## tetragonal BaSrCa2P2O (space group I4mm, #107), [001] axis strained uniaxially by -1%
MACE-MPA-0 (machine-learned potential) results
wavenumber of the lowest-lying optical phonon at the Brillouin zone centre (negative if imaginary): 76.51 cm⁻¹

## monoclinic CaN2Cl2 (space group C2/m, #12), +0.8% (001) biaxial strain
MACE-MPA-0+D3(BJ) (machine-learned potential) results
wavenumber of the lowest-lying optical phonon at the Brillouin zone centre (negative if imaginary): 47.69 cm⁻¹

## LaAgMgIn4 (space group P4/mmm)
WC results
wavenumber of the lowest-lying optical phonon at the Brillouin zone centre (negative if imaginary): 56.72 cm⁻¹

## La2Rh2Ag (space group P2/m), +2.4% biaxial strain in the (001) plane, other dimensions held
r²SCAN results
wavenumber of the lowest-lying optical phonon at the Brillouin zone centre (negative if imaginary): 38.52 cm⁻¹

## rhombohedral BiInSe3 (space group R3m, #160)
r²SCAN+D3(BJ) results
wavenumber of the lowest-lying optical phonon at the Brillouin zone centre (negative if imaginary): 39.18 cm⁻¹

## rhombohedral CdZn4S2Te3 (space group R3m, #160), +0.8% (10-10) biaxial strain
MACE-MPA-0+D3(BJ) (machine-learned potential) results
wavenumber of the lowest-lying optical phonon at the Brillouin zone centre (negative if imaginary): 25.61 cm⁻¹

## tetragonal HfTaRh6 (space group P4/mmm, #123)
GGA-PBEsol results
wavenumber of the lowest-lying optical phonon at the Brillouin zone centre (negative if imaginary): 117.1 cm⁻¹
e-ph resistivity at room temperature (I ∥ ab): 8.427 μΩ cm
phonon-limited electrical resistivity ρc at room temperature: 9.028 μΩ cm
electron-phonon coupling strength λ: 0.249
electron MFP at room temperature: 11.79 nm

## orthorhombic Ge7C (space group Amm2, #38), (001) biaxial strain, ε∥ = +1.6%, ε⊥ = 0
GGA-PBEsol results
wavenumber of the lowest-lying optical phonon at the Brillouin zone centre (negative if imaginary): 54.35 cm⁻¹

## LaCuSi (space group P63/mmc), -3% uniaxial strain along [11-20]
GGA-PBEsol results
wavenumber of the lowest-lying optical phonon at the Brillouin zone centre (negative if imaginary): 77.65 cm⁻¹

## trigonal NiAg3In2 (space group P-3m1, #164)
r²SCAN results
wavenumber of the lowest-lying optical phonon at the Brillouin zone centre (negative if imaginary): 46.08 cm⁻¹

## tetragonal ZrPd2 (space group I4/mmm, #139), at the lattice parameters of TiPd2
GGA-PBEsol results
wavenumber of the lowest-lying optical phonon at the Brillouin zone centre (negative if imaginary): 181.5 cm⁻¹

## triclinic TiAgCl6 (space group P-1, #2)
GGA-PBEsol results
wavenumber of the lowest-lying optical phonon at the Brillouin zone centre (negative if imaginary): 40.48 cm⁻¹

## hexagonal LaPtP (space group P-6m2, #187)
GGA-PBEsol results
wavenumber of the lowest-lying optical phonon at the Brillouin zone centre (negative if imaginary): 38.80 cm⁻¹
e-ph resistivity at room temperature (I ∥ ab): 53.18 μΩ cm
phonon-limited electrical resistivity ρc at room temperature: 64.03 μΩ cm
electron-phonon coupling strength λ: 0.324
electron MFP at room temperature: 6.034 nm

## rhombohedral NbMo4 (space group R-3m, #166)
GGA-PBEsol results
wavenumber of the lowest-lying optical phonon at the Brillouin zone centre (negative if imaginary): 205.2 cm⁻¹

## Ir5Ni (space group P4/mmm)
r²SCAN results
wavenumber of the lowest-lying optical phonon at the Brillouin zone centre (negative if imaginary): 81.08 cm⁻¹

## orthorhombic Hf2CrN3 (space group Immm, #71), +1.5% (001) biaxial strain
r²SCAN results
wavenumber of the lowest-lying optical phonon at the Brillouin zone centre (negative if imaginary): 130.2 cm⁻¹

## trigonal Cd2ZrN2 (space group P-3m1, #164)
HSE results
wavenumber of the lowest-lying optical phonon at the Brillouin zone centre (negative if imaginary): 56.20 cm⁻¹

## rhombohedral Ti2GaN (space group R3m, #160)
MACE-MPA-0 (machine-learned potential) results
wavenumber of the lowest-lying optical phonon at the Brillouin zone centre (negative if imaginary): 109.6 cm⁻¹

## tetragonal LiAlSnS4 (space group I-4, #82)
GGA-PBEsol results
wavenumber of the lowest-lying optical phonon at the Brillouin zone centre (negative if imaginary): 99.43 cm⁻¹

## Li2Ga (space group Cmcm), -1% uniaxial strain along [010]
HSE results
wavenumber of the lowest-lying optical phonon at the Brillouin zone centre (negative if imaginary): 76.79 cm⁻¹

## orthorhombic TiW2C2 (space group Immm, #71)
SevenNet-0 (machine-learned potential) results
wavenumber of the lowest-lying optical phonon at the Brillouin zone centre (negative if imaginary): 83.22 cm⁻¹

## tetragonal Hg3Zn2Te5 (space group I-4m2, #119), [001] axis strained uniaxially by -2.4%
BEEF-vdW results
remark: doubtful: the result may have an error that comes from the set-up or the analysis
wavenumber of the lowest-lying optical phonon at the Brillouin zone centre (negative if imaginary): -54.24 cm⁻¹

## cubic MgScPdNi (space group F-43m, #216)
HSE results
wavenumber of the lowest-lying optical phonon at the Brillouin zone centre (negative if imaginary): 107.6 cm⁻¹

## VPt2S3Se3 (space group P3m1)
rVV10 results
wavenumber of the lowest-lying optical phonon at the Brillouin zone centre (negative if imaginary): 29.04 cm⁻¹

## monoclinic NaY2AgSe4 (space group P2/m, #10), [010] axis strained by -3%, remaining dimensions unchanged
r²SCAN results
wavenumber of the lowest-lying optical phonon at the Brillouin zone centre (negative if imaginary): 20.67 cm⁻¹

## HgZnSeS (space group Cc), -1.2% uniaxial strain along [010]
Stillinger-Weber (force field) results
wavenumber of the lowest-lying optical phonon at the Brillouin zone centre (negative if imaginary): 77.81 cm⁻¹

## Ca2Zn3S4Se (space group I-4m2)
MACE-MPA-0+D3(BJ) (machine-learned potential) results
wavenumber of the lowest-lying optical phonon at the Brillouin zone centre (negative if imaginary): -33.75 cm⁻¹

## tetragonal CaPdNiP2 (space group I-4m2, #119), [001] axis strained by +3.6%, remaining dimensions unchanged
GGA-PBEsol results
wavenumber of the lowest-lying optical phonon at the Brillouin zone centre (negative if imaginary): 87.77 cm⁻¹

## tetragonal Ti2NiAu (space group P4mm, #99), -1.2% (100) biaxial strain
GGA-PBEsol results
wavenumber of the lowest-lying optical phonon at the Brillouin zone centre (negative if imaginary): 130.3 cm⁻¹

## Ir2CuZn (space group P4mm)
LDA results
wavenumber of the lowest-lying optical phonon at the Brillouin zone centre (negative if imaginary): 116.2 cm⁻¹

## tetragonal Ti2Pt2Ag2InAl (space group P-4m2, #115)
r²SCAN results
wavenumber of the lowest-lying optical phonon at the Brillouin zone centre (negative if imaginary): 57.92 cm⁻¹

## cubic Co2FeAl (space group Fm-3m, #225), [001] axis strained uniaxially by -1.2%
HSE results
wavenumber of the lowest-lying optical phonon at the Brillouin zone centre (negative if imaginary): 239.2 cm⁻¹